Computed values

PBEsol0 predicts that a neutral Si vacancy (site 1 of 5) in SnSi13 (R3) (42-atom cell) has a highest spin moment of any atom of 0.119 μB. B3LYP predicts that In2AlP2As (P3m1) (under +1.5% of biaxial strain in the (0001) plane (on the ordered crystal's own axes)) has a theoretical max. energy gap near E_F of 1.787 eV and a theoretical HOMO-LUMO gap of 1.787 eV. MEAM (force field) predicts that a (1 1 0)-oriented fct PtFe surface (film thickness 3.8 Å) has a γ_surf of 2.73 J/m2. r2SCAN+D3(BJ) predicts that the (11-20) surface of wurtzite InAs (P63mc) (10.7 Å film) (remark: doubtful: it includes the strain energy of another functional's geometry) has a γ_surf of 0.63 J/m2. Experiment gives InAs (F-43m) a surface energy of 0.43 J/m² (single crystal, (110) face, indentation). MS2 predicts that a (0 1 0)-oriented Ga₃AlP₂As₂ surface (Cm, No. 8) (film thickness 9.9 Å) has an IP of 5.44 eV. DFT-PBEsol predicts that a Bi-on-Pb substitution (BiPb) in PbCdSe₂ (R3̄m, No. 166) (1 in every 7 substituted) (remark: doubtful) has an energy of substitution of 0.74 eV. SCAN gives a Sb-on-Si substitution (SbSi) (site 5 of 5) in CSi₅ (P6̄m2, No. 187) (1 in every 30 substituted) (remark: doubtful: it includes the strain energy of another functional's geometry) an energy of substitution of 1.55 eV. r2SCAN+rVV10 predicts that a (1 1 0)-oriented tetragonal yttrium orthophosphate surface (film thickness 7.3 Å) has an IP of 7.61 eV.